According to SevenNet-0+D3(BJ) (machine-learned potential), a 2D form of diarsenic trisulfide (As₂S₃) (P2₁/c) (1-layer-thick film) has a cleavage energy of 0.41 J/m².
According to LDA, a 2D form of W₂MoS₃Se₃ (Cm) (2L) has a cleavage energy of 0.33 J/m².
At the PBE+D3(BJ) level, a 2D form of 4H-tin(IV) selenide (3L) shows a cleavage energy of 0.37 J/m².
At the rev-vdW-DF2 level, a 2D form of o-silicon monophosphide (1-layer-thick film) shows a cleavage energy of 0.32 J/m².
According to PBE+D3(BJ), a 2D form of Bi₂Sb₄Se₂Te₇ (C2/m) (2L) has a cleavage energy of 0.44 J/m².
According to PET-OMAD-S+D3(BJ) (machine-learned potential), a 2D form of Cd₂AsI (P3m1) (3L) has a cleavage energy of 0.40 J/m².
According to rev-vdW-DF2, a 2D form of orthorhombic tin(II) selenide (Pnma) (1-layer-thick film) (remark: doubtful) has a cleavage energy of 0.48 J/m².
At the rVV10 level, a 2D form of silver(I) nitrite (AgNO₂) (Imm2) (2L) shows a cleavage energy of 0.51 J/m².